DFT results

Hf₂PbBaO₆ [Imm2] | HSE06 hybrid DFT | volume per atom 14.5 Å^3/atom
Rh₂Ca₃Ge₃ [Cmcm] | DFT (PBEsol) | volume per atom 20.2 Å^3/atom
Zn₄SbBr₅ [Pmm2] | r2SCAN+rVV10 | volume per atom 28.9 Å^3/atom
RbGeTaS₅ [P1̄] | r2SCAN+rVV10 | volume per atom 24.8 Å^3/atom
ThBaF₆ [P6̄m2] | r2SCAN meta-GGA | volume per atom 15.0 Å^3/atom
CdAu₂ [Immm] | r2SCAN meta-GGA | volume per atom 18.3 Å^3/atom
TiPdP [Pnma] | r2SCAN meta-GGA | volume per atom 14.4 Å^3/atom
KPtC₃N₃ [C2] | r2SCAN meta-GGA | volume per atom 19.6 Å^3/atom
Pd₂HgLi₂O₄ [C2/m] | r2SCAN meta-GGA | volume per atom 12.8 Å^3/atom
Ca₂O₂F₂ [P3̄m1] | r2SCAN meta-GGA | volume per atom 13.6 Å^3/atom
ScCa₂SbO₆ [Fm3̄m] | r2SCAN+rVV10 | volume per atom 12.6 Å^3/atom
RuThP [I4₁md] | r2SCAN meta-GGA | volume per atom 19.8 Å^3/atom
Ag₃AsI₆ [R3] | r2SCAN+rVV10 | volume per atom 36.0 Å^3/atom
Al₂SrP₂ [R3̄m] | DFT (PBE) | volume per atom 23.1 Å^3/atom
Hg₆ZrMg [Fm3̄m] | DFT (PBEsol) | volume per atom 21.1 Å^3/atom
Na2VO2N [Pna21] | r2SCAN+rVV10 | volume per atom 14.0 Å^3/atom